Relaxed structures from a DFT study of Ru(EtCp)2 adsorbed on Al-terminated RuAl(100) precovered with 22.3 Ru per nm²

They can include metastable forms and reference structures, such as a clean host or a free molecule. Learned potentials proposed many of the starting structures, and made any amorphous part.

A slab (Al72C14H18Ru91, net moment 0.8 μB), relaxed in rev-vdW-DF2 with the first 72 atoms held:
195
Lattice="12.6974 0 0 0 12.6974 0 0 0 30" pbc="T T F"
Al 0 0 6
Al 4.233 0 6
Al 8.465 0 6
Al 2.116 2.116 6
Al 6.349 2.116 6
Al 10.581 2.116 6
Al 0 4.233 6
Al 4.233 4.233 6
Al 8.465 4.233 6
Al 2.116 6.349 6
Al 6.349 6.349 6
Al 10.581 6.349 6
Al 0 8.465 6
Al 4.233 8.465 6
Al 8.465 8.465 6
Al 2.116 10.581 6
Al 6.349 10.581 6
Al 10.581 10.581 6
Ru 2.116 0 7.496
Ru 6.349 0 7.496
Ru 10.581 0 7.496
Ru 0 2.116 7.496
Ru 4.233 2.116 7.496
Ru 8.465 2.116 7.496
Ru 2.116 4.233 7.496
Ru 6.349 4.233 7.496
Ru 10.581 4.233 7.496
Ru 0 6.349 7.496
Ru 4.233 6.349 7.496
Ru 8.465 6.349 7.496
Ru 2.116 8.465 7.496
Ru 6.349 8.465 7.496
Ru 10.581 8.465 7.496
Ru 0 10.581 7.496
Ru 4.233 10.581 7.496
Ru 8.465 10.581 7.496
Al 0 0 8.993
Al 4.233 0 8.993
Al 8.465 0 8.993
Al 2.116 2.116 8.993
Al 6.349 2.116 8.993
Al 10.581 2.116 8.993
Al 0 4.233 8.993
Al 4.233 4.233 8.993
Al 8.465 4.233 8.993
Al 2.116 6.349 8.993
Al 6.349 6.349 8.993
Al 10.581 6.349 8.993
Al 0 8.465 8.993
Al 4.233 8.465 8.993
Al 8.465 8.465 8.993
Al 2.116 10.581 8.993
Al 6.349 10.581 8.993
Al 10.581 10.581 8.993
Ru 2.116 0 10.489
Ru 6.349 0 10.489
Ru 10.581 0 10.489
Ru 0 2.116 10.489
Ru 4.233 2.116 10.489
Ru 8.465 2.116 10.489
Ru 2.116 4.233 10.489
Ru 6.349 4.233 10.489
Ru 10.581 4.233 10.489
Ru 0 6.349 10.489
Ru 4.233 6.349 10.489
Ru 8.465 6.349 10.489
Ru 2.116 8.465 10.489
Ru 6.349 8.465 10.489
Ru 10.581 8.465 10.489
Ru 0 10.581 10.489
Ru 4.233 10.581 10.489
Ru 8.465 10.581 10.489
Al 4.242 8.435 11.947
Al 0 8.509 11.938
Al 6.351 10.536 11.936
Al 2.113 10.607 11.948
Al 4.212 0.001 11.954
Al 8.489 0.005 11.956
Al 12.696 0.047 11.978
Al 2.102 2.123 11.984
Al 6.35 2.115 11.969
Al 10.59 2.123 11.981
Al 4.244 4.225 11.985
Al 8.449 4.225 11.986
Al 12.694 4.234 11.966
Al 2.138 6.346 11.954
Al 6.348 6.303 11.98
Al 10.558 6.346 11.955
Al 8.457 8.44 11.95
Al 10.589 10.61 11.951
Ru 12.694 6.417 13.409
Ru 2.131 8.497 13.434
Ru 10.572 8.501 13.443
Ru 4.238 10.538 13.437
Ru 8.472 10.551 13.437
Ru 6.356 12.622 13.408
Ru 2.099 0.026 13.52
Ru 10.597 0.036 13.524
Ru 4.215 2.103 13.508
Ru 8.483 2.107 13.514
Ru 2.124 4.243 13.505
Ru 10.557 4.239 13.508
Ru 4.25 6.321 13.525
Ru 8.446 6.325 13.519
Ru 6.348 8.391 13.476
Ru 0.005 10.66 13.473
Ru 12.686 2.173 13.575
Ru 6.348 4.178 13.58
Al 6.352 1.932 14.803
Al 12.683 4.409 14.814
Al 2.098 6.427 14.817
Al 10.589 6.419 14.816
Al 0.011 8.571 14.798
Al 6.362 10.471 14.835
Al 4.257 12.608 14.804
Al 8.452 12.613 14.841
Al 4.25 8.441 14.89
Al 8.449 8.45 14.873
Al 2.127 10.591 14.86
Al 10.586 10.618 14.863
Al 12.696 0.096 14.986
Al 2.127 2.145 14.966
Al 10.544 2.145 14.996
Al 4.194 4.204 14.968
Al 8.489 4.221 14.985
Al 6.352 6.266 14.989
Ru 0.004 6.603 16.446
Ru 10.599 8.569 16.45
Ru 6.33 3.711 16.547
Ru 2.097 8.548 16.473
Ru 4.277 10.494 16.492
Ru 8.47 10.49 16.47
Ru 6.33 12.461 16.466
Ru 4.391 1.756 16.561
Ru 8.29 1.757 16.597
Ru 12.669 2.638 16.57
Ru 1.922 4.577 16.581
Ru 10.732 4.605 16.606
Ru 4.03 6.467 16.617
Ru 8.669 6.554 16.647
Ru 6.379 8.415 16.583
Ru 0.015 10.635 16.561
Ru 2.313 12.541 16.591
Ru 10.424 12.565 16.614
Ru 6.362 6.026 17.523
Ru 0.028 0.3 17.554
Ru 2.168 2.213 17.558
Ru 10.493 2.26 17.611
Ru 4.141 4.088 17.571
Ru 8.498 4.138 17.57
Ru 12.643 8.604 18.031
Ru 1.944 6.625 18.116
Ru 4.107 8.524 18.061
Ru 2.229 10.52 18.071
Ru 6.359 10.491 18.073
Ru 10.563 10.456 18.118
Ru 4.359 12.428 18.126
Ru 6.305 1.651 18.16
Ru 12.688 4.75 18.172
Ru 10.782 6.717 18.153
Ru 8.715 8.598 18.244
Ru 8.262 12.405 18.157
H 7.128 7.402 20.045
H 4.772 8.551 20.043
Ru 10.91 8.663 20.014
C 7.411 9.555 20.036
C 9.049 11.325 20.035
C 8.891 9.833 20.131
C 6.729 10.844 20.138
C 7.734 11.928 20.168
H 1.023 7.601 20.41
H 1.413 10.273 20.45
H 9.927 11.798 20.479
H 12.21 11.898 20.517
H 7.558 0.158 20.723
C 6.867 8.281 20.666
H 5.78 10.941 20.673
C 0.112 7.904 20.933
C 5.374 8.269 20.949
H 11.685 5.96 21.106
H 9.198 9.45 21.126
C 11.748 7.022 21.331
H 5.035 7.273 21.263
C 12.553 9.224 21.448
C 0.802 10.383 21.377
C 0.155 11.762 21.402
H 0.922 12.55 21.375
H 7.409 8.127 21.62
H 5.084 9.005 21.715
C 10.815 7.785 22.082
C 11.306 9.142 22.145
H 1.523 10.287 22.212
H 12.244 11.914 22.307
H 9.897 7.409 22.529
H 10.813 9.97 22.654

A slab (Al72C14H18Ru91, net moment 2.2 μB), relaxed in rev-vdW-DF2 with the first 72 atoms held:
195
Lattice="12.6974 0 0 0 12.6974 0 0 0 30" pbc="T T F"
Al 0 0 6
Al 4.233 0 6
Al 8.465 0 6
Al 2.116 2.116 6
Al 6.349 2.116 6
Al 10.581 2.116 6
Al 0 4.233 6
Al 4.233 4.233 6
Al 8.465 4.233 6
Al 2.116 6.349 6
Al 6.349 6.349 6
Al 10.581 6.349 6
Al 0 8.465 6
Al 4.233 8.465 6
Al 8.465 8.465 6
Al 2.116 10.581 6
Al 6.349 10.581 6
Al 10.581 10.581 6
Ru 2.116 0 7.496
Ru 6.349 0 7.496
Ru 10.581 0 7.496
Ru 0 2.116 7.496
Ru 4.233 2.116 7.496
Ru 8.465 2.116 7.496
Ru 2.116 4.233 7.496
Ru 6.349 4.233 7.496
Ru 10.581 4.233 7.496
Ru 0 6.349 7.496
Ru 4.233 6.349 7.496
Ru 8.465 6.349 7.496
Ru 2.116 8.465 7.496
Ru 6.349 8.465 7.496
Ru 10.581 8.465 7.496
Ru 0 10.581 7.496
Ru 4.233 10.581 7.496
Ru 8.465 10.581 7.496
Al 0 0 8.993
Al 4.233 0 8.993
Al 8.465 0 8.993
Al 2.116 2.116 8.993
Al 6.349 2.116 8.993
Al 10.581 2.116 8.993
Al 0 4.233 8.993
Al 4.233 4.233 8.993
Al 8.465 4.233 8.993
Al 2.116 6.349 8.993
Al 6.349 6.349 8.993
Al 10.581 6.349 8.993
Al 0 8.465 8.993
Al 4.233 8.465 8.993
Al 8.465 8.465 8.993
Al 2.116 10.581 8.993
Al 6.349 10.581 8.993
Al 10.581 10.581 8.993
Ru 2.116 0 10.489
Ru 6.349 0 10.489
Ru 10.581 0 10.489
Ru 0 2.116 10.489
Ru 4.233 2.116 10.489
Ru 8.465 2.116 10.489
Ru 2.116 4.233 10.489
Ru 6.349 4.233 10.489
Ru 10.581 4.233 10.489
Ru 0 6.349 10.489
Ru 4.233 6.349 10.489
Ru 8.465 6.349 10.489
Ru 2.116 8.465 10.489
Ru 6.349 8.465 10.489
Ru 10.581 8.465 10.489
Ru 0 10.581 10.489
Ru 4.233 10.581 10.489
Ru 8.465 10.581 10.489
Al 0.019 4.204 11.947
Al 10.548 6.331 11.943
Al 8.493 12.677 11.945
Al 4.219 0.017 11.963
Al 2.133 2.118 11.967
Al 6.364 2.139 11.951
Al 10.618 2.085 11.953
Al 8.46 4.23 11.956
Al 4.25 4.266 11.972
Al 2.132 6.364 11.957
Al 6.33 6.36 11.986
Al 8.422 8.441 11.964
Al 4.222 8.476 11.979
Al 12.679 8.484 11.952
Al 2.103 10.61 11.981
Al 6.331 10.563 11.958
Al 10.582 10.57 11.957
Al 0.021 12.691 11.975
Ru 6.377 0.011 13.416
Ru 8.528 2.084 13.44
Ru 10.602 4.177 13.437
Ru 12.67 6.334 13.401
Ru 2.123 0.038 13.55
Ru 0.053 2.084 13.513
Ru 4.269 2.175 13.479
Ru 2.151 4.252 13.479
Ru 6.361 4.255 13.521
Ru 8.422 6.32 13.517
Ru 10.511 8.43 13.456
Ru 2.076 8.51 13.486
Ru 8.446 10.539 13.461
Ru 4.204 10.622 13.504
Ru 12.679 10.594 13.527
Ru 10.628 12.658 13.493
Ru 4.223 6.389 13.55
Ru 6.3 8.465 13.551
Al 4.304 0.098 14.825
Al 6.447 2.111 14.811
Al 0.02 4.223 14.81
Al 10.559 6.269 14.798
Al 2.029 6.395 14.809
Al 12.592 8.421 14.793
Al 6.342 10.643 14.837
Al 8.511 12.65 14.819
Al 10.671 2.033 14.91
Al 2.215 2.217 14.935
Al 8.532 4.142 14.855
Al 8.39 8.416 14.941
Al 4.116 8.572 14.928
Al 10.51 10.503 14.873
Al 4.26 4.284 14.957
Al 6.32 6.352 15
Al 2.081 10.627 14.956
Al 0.031 12.683 15.013
Ru 12.577 6.291 16.445
Ru 6.491 0.074 16.466
Ru 8.589 1.975 16.456
Ru 10.702 4.135 16.483
Ru 1.976 4.464 16.534
Ru 10.526 8.237 16.507
Ru 8.363 10.616 16.541
Ru 4.363 10.915 16.545
Ru 2.431 0.3 16.633
Ru 4.588 2.087 16.58
Ru 0.19 2.273 16.628
Ru 6.63 3.986 16.619
Ru 8.636 6.034 16.593
Ru 3.88 6.59 16.596
Ru 1.723 8.36 16.559
Ru 6.122 8.745 16.59
Ru 12.392 10.302 16.616
Ru 10.474 12.457 16.589
Ru 6.274 6.349 17.503
Ru 2.001 10.697 17.503
Ru 4.332 4.384 17.558
Ru 0.113 12.605 17.574
Ru 8.291 8.284 17.658
Ru 3.868 8.793 17.758
Ru 2.436 2.44 17.946
Ru 10.691 2.028 17.952
Ru 4.575 0.18 18.141
Ru 8.755 3.966 18.102
Ru 12.695 4.356 18.099
Ru 10.668 6.157 18.103
Ru 12.41 8.208 18.148
Ru 10.359 10.266 18.075
Ru 6.356 10.854 18.093
Ru 1.753 6.426 18.158
Ru 8.435 12.626 18.152
Ru 6.749 1.934 18.283
C 9.417 1.105 19.917
C 10.232 2.326 19.981
H 6.91 5.657 20.045
C 7.987 1.507 20.07
C 9.301 3.474 20.112
H 4.993 9.841 20.11
Ru 6.377 12.552 20.111
C 7.931 2.989 20.163
H 9.782 0.198 20.404
H 11.187 2.321 20.522
H 5.841 3.393 20.512
H 9.606 4.386 20.635
H 3.45 12.018 20.563
C 5.286 10.708 20.714
H 9.223 10.705 20.712
H 7.407 9.038 20.771
C 6.821 3.672 20.94
H 7.524 1.048 21.013
C 6.924 5.188 21.045
C 4.446 11.853 20.977
H 7.849 5.507 21.55
C 6.477 10.795 21.514
H 6.071 5.59 21.612
C 7.524 9.727 21.626
C 8.965 10.226 21.674
H 9.661 9.39 21.831
C 5.111 12.668 21.937
H 6.833 3.236 21.961
C 6.368 12.026 22.246
H 4.737 0.9 22.358
H 7.306 9.134 22.535
H 9.127 10.959 22.481
H 7.108 12.404 22.95

A slab (Al72C14H18Ru91, net moment 2.3 μB), relaxed in rev-vdW-DF2 with the first 72 atoms held:
195
Lattice="12.6974 0 0 0 12.6974 0 0 0 30" pbc="T T F"
Al 0 0 6
Al 4.233 0 6
Al 8.465 0 6
Al 2.116 2.116 6
Al 6.349 2.116 6
Al 10.581 2.116 6
Al 0 4.233 6
Al 4.233 4.233 6
Al 8.465 4.233 6
Al 2.116 6.349 6
Al 6.349 6.349 6
Al 10.581 6.349 6
Al 0 8.465 6
Al 4.233 8.465 6
Al 8.465 8.465 6
Al 2.116 10.581 6
Al 6.349 10.581 6
Al 10.581 10.581 6
Ru 2.116 0 7.496
Ru 6.349 0 7.496
Ru 10.581 0 7.496
Ru 0 2.116 7.496
Ru 4.233 2.116 7.496
Ru 8.465 2.116 7.496
Ru 2.116 4.233 7.496
Ru 6.349 4.233 7.496
Ru 10.581 4.233 7.496
Ru 0 6.349 7.496
Ru 4.233 6.349 7.496
Ru 8.465 6.349 7.496
Ru 2.116 8.465 7.496
Ru 6.349 8.465 7.496
Ru 10.581 8.465 7.496
Ru 0 10.581 7.496
Ru 4.233 10.581 7.496
Ru 8.465 10.581 7.496
Al 0 0 8.993
Al 4.233 0 8.993
Al 8.465 0 8.993
Al 2.116 2.116 8.993
Al 6.349 2.116 8.993
Al 10.581 2.116 8.993
Al 0 4.233 8.993
Al 4.233 4.233 8.993
Al 8.465 4.233 8.993
Al 2.116 6.349 8.993
Al 6.349 6.349 8.993
Al 10.581 6.349 8.993
Al 0 8.465 8.993
Al 4.233 8.465 8.993
Al 8.465 8.465 8.993
Al 2.116 10.581 8.993
Al 6.349 10.581 8.993
Al 10.581 10.581 8.993
Ru 2.116 0 10.489
Ru 6.349 0 10.489
Ru 10.581 0 10.489
Ru 0 2.116 10.489
Ru 4.233 2.116 10.489
Ru 8.465 2.116 10.489
Ru 2.116 4.233 10.489
Ru 6.349 4.233 10.489
Ru 10.581 4.233 10.489
Ru 0 6.349 10.489
Ru 4.233 6.349 10.489
Ru 8.465 6.349 10.489
Ru 2.116 8.465 10.489
Ru 6.349 8.465 10.489
Ru 10.581 8.465 10.489
Ru 0 10.581 10.489
Ru 4.233 10.581 10.489
Ru 8.465 10.581 10.489
Al 0.018 4.206 11.946
Al 10.548 6.331 11.944
Al 8.492 12.677 11.946
Al 4.219 0.017 11.962
Al 2.132 2.118 11.966
Al 6.365 2.14 11.951
Al 10.618 2.084 11.952
Al 8.46 4.232 11.957
Al 4.251 4.267 11.971
Al 2.132 6.366 11.957
Al 6.332 6.361 11.986
Al 8.423 8.441 11.965
Al 4.223 8.477 11.979
Al 12.679 8.484 11.953
Al 2.102 10.61 11.981
Al 6.33 10.563 11.959
Al 10.581 10.569 11.958
Al 0.02 12.691 11.975
Ru 6.374 0.012 13.415
Ru 8.527 2.086 13.439
Ru 10.601 4.178 13.437
Ru 12.67 6.334 13.401
Ru 2.123 0.038 13.547
Ru 0.052 2.086 13.51
Ru 4.269 2.176 13.477
Ru 2.151 4.256 13.476
Ru 6.363 4.261 13.521
Ru 8.422 6.323 13.52
Ru 10.51 8.427 13.459
Ru 2.079 8.511 13.487
Ru 8.443 10.538 13.463
Ru 4.205 10.62 13.504
Ru 12.676 10.591 13.528
Ru 10.625 12.656 13.494
Ru 4.226 6.392 13.551
Ru 6.303 8.466 13.553
Al 4.303 0.095 14.826
Al 6.448 2.117 14.805
Al 0.019 4.224 14.809
Al 10.558 6.266 14.803
Al 2.033 6.398 14.807
Al 12.593 8.418 14.793
Al 6.339 10.643 14.841
Al 8.504 12.649 14.818
Al 10.669 2.035 14.905
Al 2.214 2.222 14.925
Al 8.532 4.146 14.858
Al 4.123 8.571 14.933
Al 10.502 10.496 14.873
Al 4.262 4.29 14.954
Al 6.322 6.358 15.009
Al 8.388 8.416 14.952
Al 2.085 10.628 14.953
Al 0.031 12.685 15.004
Ru 12.581 6.291 16.444
Ru 6.49 0.08 16.468
Ru 8.588 1.986 16.451
Ru 10.703 4.129 16.493
Ru 1.983 4.468 16.524
Ru 10.53 8.227 16.513
Ru 2.413 0.303 16.613
Ru 4.584 2.103 16.558
Ru 0.199 2.276 16.624
Ru 6.633 3.99 16.628
Ru 8.644 6.026 16.612
Ru 3.883 6.594 16.603
Ru 1.732 8.359 16.556
Ru 6.123 8.767 16.616
Ru 12.388 10.297 16.61
Ru 8.346 10.621 16.551
Ru 4.374 10.908 16.557
Ru 10.461 12.449 16.583
Ru 6.278 6.355 17.509
Ru 1.992 10.7 17.494
Ru 4.334 4.388 17.563
Ru 0.098 12.604 17.56
Ru 8.291 8.281 17.659
Ru 3.864 8.799 17.777
Ru 10.693 1.997 17.922
Ru 2.435 2.446 17.939
Ru 4.548 0.18 18.096
Ru 8.763 3.945 18.121
Ru 0.016 4.357 18.098
Ru 10.684 6.15 18.112
Ru 12.42 8.203 18.147
Ru 10.352 10.267 18.062
Ru 6.377 10.921 18.148
Ru 8.451 12.639 18.142
Ru 1.756 6.426 18.159
Ru 6.738 1.954 18.294
C 9.389 0.991 19.914
C 10.242 2.193 19.96
H 6.881 5.571 20.023
Ru 6.061 0.108 20.146
C 7.976 1.431 20.087
C 9.344 3.367 20.108
H 4.946 9.369 20.104
C 7.963 2.916 20.186
H 3.304 11.597 20.163
H 9.738 0.074 20.401
H 11.198 2.161 20.497
H 9.682 4.261 20.64
H 5.904 3.321 20.669
H 7.422 9.549 20.743
C 4.127 11.945 20.791
H 7.542 0.919 21.011
C 6.908 3.629 21.009
C 6.998 5.149 21.037
H 6.698 7.977 21.134
C 5.282 9.616 21.137
H 3.605 1.414 21.163
C 5.159 11.092 21.341
C 4.262 0.568 21.355
H 7.961 5.504 21.436
C 6.676 9.046 21.38
H 6.196 5.563 21.666
H 4.547 9.12 21.799
H 7.01 3.249 22.046
C 5.396 0.545 22.215
C 5.952 11.909 22.198
H 6.984 9.159 22.431
H 5.771 1.383 22.796
H 6.821 11.576 22.76

A slab (Al72C14H18Ru91, net moment 2.2 μB), relaxed in rev-vdW-DF2 with the first 72 atoms held:
195
Lattice="12.6974 0 0 0 12.6974 0 0 0 30" pbc="T T F"
Al 0 0 6
Al 4.233 0 6
Al 8.465 0 6
Al 2.116 2.116 6
Al 6.349 2.116 6
Al 10.581 2.116 6
Al 0 4.233 6
Al 4.233 4.233 6
Al 8.465 4.233 6
Al 2.116 6.349 6
Al 6.349 6.349 6
Al 10.581 6.349 6
Al 0 8.465 6
Al 4.233 8.465 6
Al 8.465 8.465 6
Al 2.116 10.581 6
Al 6.349 10.581 6
Al 10.581 10.581 6
Ru 2.116 0 7.496
Ru 6.349 0 7.496
Ru 10.581 0 7.496
Ru 0 2.116 7.496
Ru 4.233 2.116 7.496
Ru 8.465 2.116 7.496
Ru 2.116 4.233 7.496
Ru 6.349 4.233 7.496
Ru 10.581 4.233 7.496
Ru 0 6.349 7.496
Ru 4.233 6.349 7.496
Ru 8.465 6.349 7.496
Ru 2.116 8.465 7.496
Ru 6.349 8.465 7.496
Ru 10.581 8.465 7.496
Ru 0 10.581 7.496
Ru 4.233 10.581 7.496
Ru 8.465 10.581 7.496
Al 0 0 8.993
Al 4.233 0 8.993
Al 8.465 0 8.993
Al 2.116 2.116 8.993
Al 6.349 2.116 8.993
Al 10.581 2.116 8.993
Al 0 4.233 8.993
Al 4.233 4.233 8.993
Al 8.465 4.233 8.993
Al 2.116 6.349 8.993
Al 6.349 6.349 8.993
Al 10.581 6.349 8.993
Al 0 8.465 8.993
Al 4.233 8.465 8.993
Al 8.465 8.465 8.993
Al 2.116 10.581 8.993
Al 6.349 10.581 8.993
Al 10.581 10.581 8.993
Ru 2.116 0 10.489
Ru 6.349 0 10.489
Ru 10.581 0 10.489
Ru 0 2.116 10.489
Ru 4.233 2.116 10.489
Ru 8.465 2.116 10.489
Ru 2.116 4.233 10.489
Ru 6.349 4.233 10.489
Ru 10.581 4.233 10.489
Ru 0 6.349 10.489
Ru 4.233 6.349 10.489
Ru 8.465 6.349 10.489
Ru 2.116 8.465 10.489
Ru 6.349 8.465 10.489
Ru 10.581 8.465 10.489
Ru 0 10.581 10.489
Ru 4.233 10.581 10.489
Ru 8.465 10.581 10.489
Al 4.199 0.017 11.944
Al 6.368 2.143 11.945
Al 2.143 6.369 11.945
Al 2.11 2.116 11.957
Al 10.6 2.082 11.971
Al 0.015 4.208 11.951
Al 8.481 4.231 11.966
Al 4.269 4.264 11.952
Al 10.568 6.332 11.962
Al 6.368 6.356 11.975
Al 8.45 8.436 11.981
Al 4.232 8.477 11.958
Al 12.679 8.484 11.958
Al 2.074 10.605 11.965
Al 6.33 10.563 11.953
Al 10.572 10.57 11.979
Al 8.481 12.68 11.957
Al 12.681 12.686 11.986
Ru 6.323 0.014 13.401
Ru 4.253 2.172 13.437
Ru 2.179 4.263 13.438
Ru 0.027 6.338 13.414
Ru 2.073 0.025 13.522
Ru 0.013 2.089 13.524
Ru 8.501 2.093 13.476
Ru 10.618 4.172 13.479
Ru 6.398 4.263 13.51
Ru 8.471 6.311 13.546
Ru 4.275 6.389 13.494
Ru 10.553 8.427 13.503
Ru 2.095 8.507 13.462
Ru 6.326 8.456 13.528
Ru 8.427 10.537 13.486
Ru 4.162 10.617 13.46
Ru 12.65 10.581 13.553
Ru 10.574 12.656 13.55
Al 4.212 0.081 14.799
Al 6.37 2.124 14.807
Al 0.101 4.237 14.805
Al 10.653 6.254 14.822
Al 2.155 6.396 14.821
Al 12.689 8.405 14.838
Al 6.246 10.629 14.795
Al 8.383 12.649 14.812
Al 2.185 2.205 14.854
Al 8.558 4.128 14.923
Al 4.318 4.316 14.909
Al 4.153 8.545 14.877
Al 10.467 10.477 14.932
Al 10.607 2.059 14.959
Al 6.376 6.363 15.003
Al 8.429 8.421 14.951
Al 2.04 10.625 14.95
Al 12.667 12.688 15.009
Ru 6.232 0.063 16.448
Ru 8.329 1.884 16.532
Ru 4.349 2.216 16.485
Ru 2.234 4.362 16.451
Ru 0.141 6.279 16.472
Ru 10.716 8.141 16.545
Ru 4.182 10.82 16.512
Ru 2.29 0.311 16.596
Ru 0.279 2.352 16.614
Ru 6.537 4.073 16.619
Ru 10.937 4.25 16.561
Ru 8.767 6.051 16.605
Ru 4.106 6.589 16.59
Ru 1.995 8.416 16.556
Ru 6.04 8.751 16.609
Ru 12.47 10.29 16.608
Ru 8.079 10.69 16.563
Ru 10.235 12.453 16.607
Ru 12.632 -0.001 17.517
Ru 8.344 8.347 17.494
Ru 10.685 1.965 17.571
Ru 6.448 6.443 17.552
Ru 1.945 10.758 17.66
Ru 10.22 10.244 17.771
Ru 8.782 3.915 17.931
Ru 4.349 4.33 17.952
Ru 4.325 0.201 18.107
Ru 6.352 1.997 18.103
Ru 2.413 2.384 18.096
Ru 10.888 6.169 18.105
Ru 0.004 8.162 18.13
Ru 4.006 8.778 18.061
Ru 6.067 10.841 18.149
Ru 2.089 6.398 18.165
Ru 8.101 12.624 18.164
Ru 0.357 4.401 18.271
C 3.16 5.31 19.924
C 3.942 4.061 20.016
C 2.949 2.944 20.066
C 1.603 3.506 20.065
C 1.715 4.984 20.059
H 6.531 5.394 20.057
Ru 12.541 6.335 20.108
H 9.628 7.124 20.142
H 3.557 6.23 20.361
H 3.18 2.042 20.644
H 0.771 3.007 20.567
H 5.739 3.042 20.59
H 11.415 9.095 20.559
C 10.538 7.029 20.744
H 1.894 9.057 20.743
C 5.16 3.93 20.921
C 6.085 5.136 21.033
H 1.289 5.463 21.002
C 11.479 8.097 20.994
H 0.727 10.252 21.339
H 5.557 6.028 21.404
H 10.387 4.953 21.607
C 10.911 5.903 21.553
H 6.908 4.921 21.732
C 1.473 9.508 21.656
H 4.783 3.672 21.931
C 12.451 7.644 21.937
H 2.278 10.045 22.177
C 12.095 6.278 22.261
C 0.862 8.439 22.561
H 1.645 7.743 22.906
H 12.643 5.643 22.956
H 0.461 8.916 23.476
